When In on Hf's site next to a vacancy of O in monoclinic HfO2 in P21/c (on the O site with 3 Hf neighbours at a mean 2.08 Å, net spin 0 μB at charge +1 and 1 μB at charge 0) is calculated with HSE06 + one-dimensional multiphonon theory (remark: one charge is never the lowest (negative U); near or past the s-wave limit, so it only shows fast capture; such values missed their lab check badly, and real capture can be far faster), the direct MPE electron capture cross section at 300 K (initial charge +1) is 1.6e-14 cm², the direct MPE electron capture cross section at 150 K (initial charge +1) is 1.8e-14 cm², the direct MPE electron capture cross section at 450 K (initial charge +1) is 1.7e-14 cm², the nonradiative electron capture coefficient at 300 K, direct multiphonon emission, for a center initially in charge state +1 is 1.5e-07 cm³/s and the thermal activation energy of σn near 300 K, electron capture at q = +1 is 0.00 eV.